Calculated properties

compound	theory	remark	enthalpy change from reactants to products at 298 K [kJ mol⁻¹]
the gas-phase protolysis SiH2I2 + CH3CH(CH3)OH → SiHI2OCH(CH3)2 + H2	r²SCAN-D4//ωB97X-D3(BJ)	-	-108.0
the gas-phase abstraction Ni(EtCp)2 + CH3 → Ni(cyclo[C(CHCH3)CHCHCHCH])(EtCp) + CH4	PW6B95-D3(BJ)//ωB97X-D3(BJ)	the same calculation in ωB97M-V missed its lab check on transition metals' reaction enthalpies	-95.6
the gas-phase silylation TaH3Cp2 + Si2H6 → TaH2(SiH3)Cp2 + SiH4	r²SCAN-D4//ωB97X-D3(BJ)	not checked against measurements	-33.1